Simulation summary

Within r2SCAN+D3(BJ)-ATM, the (010) surface of SrVO3 (P21/m) (7.9 Å film) is found to have an E_vac − E_VBM of 3.36 eV.
Within WC, Mo_Ta in A15 Ta3Au (site fraction 1/24) is found to have an electronic density of states near the Fermi level (within about 0.4 eV) of 1.091 states/eV per atom.
Within SevenNet-0 (machine-learned potential), Si_As (site 3 of 8) in In5Al3As8 (indium aluminum arsenide) (R3m, no. 160) (site fraction 1/24) is found to have an energy of substitution of 1.11 eV.
The (110) surface of AgSnSb (F-43m) (4.8 Å film) was studied in LAK (remark: doubtful), where its work function equals 4.43 eV.
InGa3As2Sb2 (Cm, no. 8) was studied in r2SCAN meta-GGA, where its θD^el equals 271.1 K.
Within HSE06 hybrid DFT, SnTi3O7 (P21/m) is found to have a calculated max. energy gap near EF of 2.634 eV and a calculated E_gap (HOMO-LUMO) of 2.634 eV.
Within HSE06 hybrid DFT, a (001)-oriented film of intermetallic Co2PtNi2 (~8 Å thick ({110} of the parent tetragonal lattice), outermost Co replaced by Mn) is found to have a work function of 3.22 eV.
intermetallic Zr4NiCu (100) (I422, no. 97) (film thickness 6.5 Å) was studied in HSE06 hybrid DFT, where its electronic density of states near the Fermi level (within about 0.2 eV) equals 0.899 states/eV per atom.
Within r2SCAN meta-GGA, Zn_Mg in intermetallic Mg2ScPd (Cmcm, no. 63) (site fraction 1/12) is found to have a length of lattice vector a of 3.915 Å, a length of lattice vector b of 9.776 Å, a unit-cell parameter c of 8.279 Å, a ⟨dNN⟩ (dopant site, 12-fold coordination) of 3.003 Å and a volume change per atom of -1.678 %.
Within HSEsol, Ca2ZnNSb (P2_1/m, no. 11) is found to have a calculated band gap Eg of 0.78 eV.
Within vdW-DF-cx, CrInSe3 (Cmc21) (remark: doubtful: it includes the strain energy of another functional's geometry) is found to have an E_f of -0.47 eV per atom.
Al_Fe× in intermetallic FeAl5 (I4/mcm, no. 140) (24-atom cell, Al-rich growth conditions) was studied in TM (remark: doubtful: it includes the strain energy of another functional's geometry), where its ΔEf equals 0.73 eV.
SrCuO2 (strontium copper oxide) (Cmcm, no. 63) was studied in PBEsol+DMFT, where its largest local d moment surviving at long times in the paramagnet equals 0.795 Bohr magnetons and its maximum equal-time d-shell moment equals 0.922 Bohr magnetons.
H_i× in intermetallic Y2Pd2Al (P4/mbm, no. 127) (30-atom cell, chemical potentials of the pure elements) was studied in DFT (PBEsol), where its ΔEf equals -0.41 eV.
A (001)-oriented film of intermetallic Co2Ni (slab thickness ca. 10 Å, Miller indices {100} referred to the underlying cubic lattice) was studied in HSE06 hybrid DFT, where its net magnetic moment μ equals 1.54 μ_B/atom.
Within DFT (PBEsol), intermetallic TaPd2Cu (I4/mmm, no. 139) is found to have a B0 of 226 GPa.
intermetallic Mg4AgGa5 (P4/mmm, no. 123) was studied in HSE06 hybrid DFT (remark: doubtful: it includes the strain energy of another functional's geometry), where its E_f equals -0.10 eV per atom.
The (110) surface of Cs2LiFeCl6 (Fm-3m) (14.1 Å film) was studied in HSE12s (remark: not the ground state), where its net magnetic moment μ equals 0.50 μ_B/atom.
Within SevenNet-l3i5 (machine-learned potential), PtSbAs (P2_13, no. 198) is found to have a B0 of 112 GPa.
A (001)-oriented film of CsBH4 (~14 Å thick, indexed on the ordered crystal's axes, outermost H replaced by Br) was studied in DFT (PBEsol), where its electronic density of states near the Fermi level (within about 0.2 eV) equals 0.216 states/eV per atom.
intermetallic CeGa2 (P6/mmm, no. 191) was studied in OFR2, where its electronic density of states near the Fermi level (within about 0.2 eV) equals 1.494 states/eV per atom, its mean Fermi speed equals 1.415 10⁵ m/s, its spin polarization near EF equals 66.47 % and its maximum site-projected spin moment equals 0.755 Bohr magnetons.
Cd2Sn4SeS5 (Amm2, no. 38) was studied in HSE06 hybrid DFT, where its electronic density of states near the Fermi level (within about 0.4 eV) equals 0.041 states/eV per atom.
intermetallic TaNbNi2 (Imma, no. 74) was studied in DFT (PBEsol), where its cell volume per atom equals 14.1 Å³ per atom.
V_Ga× (site 4 of 5) in In3Ga5N8 (indium gallium nitride) (Pm, no. 6) (supercell size: 32 atoms) was studied in DFT (PBEsol) (remark: doubtful: the moment doesn't fit the electron count, so bands are partly filled on this k-mesh), where its cell spin magnetic moment equals 2.625 Bohr magnetons and its maximum site-projected spin moment equals 0.502 Bohr magnetons.